Calculated properties

At the HISS level, a (010)-oriented surface of lithium azide (LiN$_{3}$) [No. 12] (thickness t = 6.6 Å) (remark: doubtful: it includes the strain energy of another functional's geometry) shows a surface formation energy of 0.2 J m⁻².
According to DFT-PBEsol, the (110) surface of VNi2Al3 [P4/mmm] (5.9 Å film) (remark: doubtful) has a surface formation energy of 1.9 J m⁻².
At the PET-OMat-S (machine-learned potential) level, orthorhombic Li$_{2}$KSb(100) surface [No. 59] (thickness t = 14.2 Å) shows a surface formation energy of 0.5 J m⁻².
According to DFT-HSE06, rhombohedral BiInTe$_{2}$(11-20) surface [No. 160] (thickness t = 8.8 Å) has a surface formation energy of 0.2 J m⁻².
At the DFT-PBEsol level, tetragonal ordered Cd$_{0.2}$Zn$_{0.8}$Te(100) surface [No. 82] (thickness t = 19.4 Å) shows a surface formation energy of 0.6 J m⁻².
At the PET-OMat-S (machine-learned potential) level, hexagonal IrMg$_{3}$Ca$_{2}$(10-10) surface [No. 194] (thickness t = 15.3 Å) shows a surface formation energy of 0.6 J m⁻².
According to DFT-PBEsol, hexagonal Al$_{3}$Rh(11-20) surface [No. 194] (thickness t = 4.3 Å) has a surface formation energy of 1.5 J m⁻².
According to rev-vdW-DF2, monoclinic Mo$_{3}$Hf$_{2}$Si$_{4}$(010) surface [No. 14] (thickness t = 10.0 Å) (remark: doubtful: it includes the strain energy of another functional's geometry) has a surface formation energy of 2.6 J m⁻².
According to DFT-r2SCAN, cubic Ga$_{4}$Fe$_{4}$Y$_{3}$(001) surface [No. 217] (thickness t = 7.3 Å) (remark: doubtful: it includes the strain energy of another functional's geometry) has a surface formation energy of 1.5 J m⁻².
According to PET-OMAD-S (machine-learned potential), tetragonal Cu$_{8}$Ti(100) surface [No. 139] (thickness t = 7.7 Å) has a surface formation energy of 1.8 J m⁻².
According to DFT-HSE06, tetragonal K$_{2}$CsAsO$_{4}$(100) surface [No. 121] (thickness t = 12.7 Å) has a surface formation energy of 0.3 J m⁻².
According to DFT-r2SCAN, alpha-PbO2-type MgF$_{2}$(010) surface (thickness t = 5.6 Å) has a surface formation energy of 0.9 J m⁻².
At the DFT-PBEsol level, orthorhombic ordered TiGe$_{0.5}$Si$_{1.5}$(110) surface [No. 25] (thickness t = 9.0 Å) shows a surface formation energy of 1.6 J m⁻².
At the HSEsol+SOC level, tetragonal Zn$_{2}$ZrSc(110) surface [No. 123] (thickness t = 6.9 Å) (remark: doubtful: it includes the strain energy of another functional's geometry) shows a surface formation energy of 1.7 J m⁻².
According to DFT (LDA), monoclinic AgCaGe$_{2}$(010) surface [No. 11] (thickness t = 4.2 Å) has a surface formation energy of 1.0 J m⁻².
At the DFT-PBEsol level, the (100) surface of ScMo5 [C2/m] (4.8 Å film) shows a surface formation energy of 3.6 J m⁻².
According to DFT-r2SCAN, tetragonal SrTe$_{3}$(100) surface [No. 113] (thickness t = 7.8 Å) has a surface formation energy of 0.1 J m⁻².
At the DFT-PBEsol level, trigonal NaKGe$_{2}$As$_{2}$(11-20) surface [No. 156] (thickness t = 3.8 Å) shows a surface formation energy of 0.4 J m⁻².
According to DFT-HSE06, the (101) surface of SrCu4Sn2 [I4/mcm] (8.4 Å film) (remark: doubtful: it includes the strain energy of another functional's geometry) has a surface formation energy of 0.9 J m⁻².
According to DFT-r2SCAN, orthorhombic CdBaS$_{2}$(001) surface [No. 62] (thickness t = 6.9 Å) (remark: doubtful: it includes the strain energy of another functional's geometry) has a surface formation energy of 0.5 J m⁻².
According to DFT-HSE06, tetragonal Al$_{2}$AgTi(100) surface [No. 119] (thickness t = 9.7 Å) (remark: doubtful: it includes the strain energy of another functional's geometry) has a surface formation energy of 1.7 J m⁻².
According to DFT (LDA), tetragonal PtCs$_{2}$F$_{4}$Cl$_{2}$(100) surface [No. 139] (thickness t = 3.5 Å) (remark: doubtful: it includes the strain energy of another functional's geometry) has a surface formation energy of 0.2 J m⁻².
At the DFT-HSE06 level, cubic FeWV$_{2}$(110) surface [No. 225] (thickness t = 4.2 Å) (remark: doubtful: it includes the strain energy of another functional's geometry) shows a surface formation energy of 3.2 J m⁻².
At the WC level, tetragonal Mo$_{4}$VTa$_{5}$(110) surface [No. 123] (thickness t = 4.5 Å) (remark: doubtful: it includes the strain energy of another functional's geometry) shows a surface formation energy of 3.0 J m⁻².
According to SevenNet-l3i5 (machine-learned potential), Heusler AlCu$_{2}$Ti(110) surface (thickness t = 6.3 Å) has a surface formation energy of 1.6 J m⁻².
According to EAM (force field), the (10-11) surface of Cu [R-3m] (10.8 Å film) has a surface formation energy of 1.3 J m⁻². As measured, Cu (Fm-3m) has a mean surface energy of 1.7 J/m² (approximate, solid-vapour).
According to DFT-r2SCAN, hexagonal Ni$_{2}$Nb(10-10) surface [No. 194] (thickness t = 12.3 Å) has a surface formation energy of 2.5 J m⁻².
At the rMS-RPBEl level, trigonal Cd$_{2}$MgSe$_{2}$Te(11-20) surface [No. 156] (thickness t = 4.4 Å) (remark: doubtful: it includes the strain energy of another functional's geometry) shows a surface formation energy of 0.2 J m⁻².
At the DFT-PBEsol level, tetragonal Sn$_{4}$AuNi(101) surface [No. 123] (thickness t = 7.4 Å) shows a surface formation energy of 0.5 J m⁻².
At the PET-MAD-S 1.6 (machine-learned potential) level, orthorhombic Sc$_{2}$SbS(001) surface [No. 62] (thickness t = 13.1 Å) shows a surface formation energy of 1.4 J m⁻².
According to DFT-r2SCAN, monoclinic NiTi$_{2}$As(010) surface [No. 11] (thickness t = 3.6 Å) has a surface formation energy of 2.0 J m⁻².
According to PET-OMat-S (machine-learned potential), tetragonal GaNiFeNb(100) surface [No. 119] (thickness t = 7.7 Å) has a surface formation energy of 2.1 J m⁻².